Simulation summary

crystal & space group & system & functional & remark & result \\
\hline
Cu$_2$SrS$_2$ & Pnma, No. 62 & (001) surface plane, top layer SrS, then Cu, from the bulk band edges & HSE06 & - & ionisation energy 3.6 eV \\
Bi$_3$LuO$_6$ & R$\bar{3}$, No. 148 & lead incorporated on the bismuth sublattice (Pb$_{Bi}$), at the chemical potential limit most favorable to the defect & r2SCAN with HSE06 band edges & further charges may be stable & formation energy E$_f$ of the defect with charge -1 for a Fermi level at the top of the valence band 1.64 eV \\
SiAsTe$_3$ & R$\bar{3}$, No. 148 & (10$\bar{1}$4) surface plane, top layer Te, then AsTe and Si & r2SCAN+rVV10 & - & surface energy per unit area 0.3 J/m² \\
GdFeO3-type RuSrO$_3$ & - & isolated Sb solute atom & r²SCAN & it replaces Ru; with a chemical potential of -1.27 eV for the replaced atom & dissolution energy from the elemental solute -2.23 eV \\
GeSiO$_4$ & P3$_1$21, No. 152 & (0001) surface plane, top layer O, then Si, from the bulk band edges & HSE06 & - & conduction band minimum below the vacuum level 3.4 eV \\
Nb2Co21B6 & Fm-3m & (100) surface, ending in Co5B4 over 4 Co & r²SCAN & - & electron work function 5.1 eV \\
hexagonal BN & - & manganese incorporated on the boron sublattice (Mn$_{B}$) & HSE06 & - & (+1/0) defect level above the top of the valence band 1.80 eV; (+1/0) defect level below the bottom of the conduction band 3.72 eV; (0/-1) defect level above the top of the valence band 3.30 eV; (0/-1) defect level below the bottom of the conduction band 2.22 eV \\
MgNa$_4$TeO$_6$ & C2, No. 5 & oxygen self-interstitial (O$_{i}$) & HSE06 & - & (+1/0) defect level above the top of the valence band 1.40 eV; (+1/0) defect level below the bottom of the conduction band 3.20 eV \\
o-P$_2$O$_5$ & - & (110) surface plane, top layer O, then O and P, from the bulk band edges & HSE06 & - & conduction band minimum below the vacuum level 4.2 eV \\
ZnMgSe$_2$ & P3m1, No. 156 & fluorine incorporated on the selenium sublattice (F$_{Se}$), Wyck. 1b, frac. coords. 1/3 2/3 0.13 & r2SCAN+rVV10 with HSE06 band edges & - & full width at half maximum of the emission band at 300 K for hole capture at charge -1 0.57 eV \\
half-Heusler RhTiSb & F$\bar{4}$3m, No. 216 & (100) surface plane, top layer Rh, then TiSb, from the bulk band edges & r²SCAN & - & conduction band minimum below the vacuum level 3.5 eV \\
ZrHfO$_4$ & Pc, No. 7 & complex of fluorine incorporated on the oxygen sublattice and yttrium incorporated on the zirconium sublattice (F$_{O}$–Y$_{Zr}$), chemically ordered alloy & r²SCAN & - & lowest energy found relative to the nearest-neighbour configuration for defects 3.53 Å apart in charge state 0 0.25 eV; lowest energy found relative to the nearest-neighbour configuration for defects 3.69 Å apart in charge state 0 0.24 eV; lowest energy found relative to the nearest-neighbour configuration for defects 4.5 Å apart in charge state 0 0.23 eV; lowest energy found relative to the nearest-neighbour configuration for defects 4.75 Å apart in charge state 0 0.27 eV; lowest energy found relative to the nearest-neighbour configuration for defects 4.79 Å apart in charge state 0 0.25 eV; lowest energy found relative to the nearest-neighbour configuration for defects 4.82 Å apart in charge state 0 0.23 eV \\
Ti$_2$Sr$_2$Sb$_2$OF$_2$ & I4/mmm, No. 139 & - & r²SCAN & - & net magnetic moment μ 0.0 μB/atom \\
Cd2SeS & P-4m2 & interstitial S & r2SCAN+rVV10 with HSE06 band edges & - & (+1/0) defect level above the top of the valence band 0.48 eV; (+1/0) defect level below the bottom of the conduction band 1.28 eV \\
NiNa$_2$RbO$_2$ & I4/mmm, No. 139 & (100) surface plane, top layer NiNa2RbO2, then NiNa2RbO2, from the bulk band edges & r²SCAN & - & ionisation energy 2.3 eV \\
ZnBa$_2$O$_3$ & C2/c, No. 15 & oxygen self-interstitial (O$_{i}$) & r2SCAN with HSE06 band edges & further charges may be stable & number of unpaired electrons (q = 0) 0.00; number of unpaired electrons (q = -1) 1; number of unpaired electrons (q = -2) 0.00 \\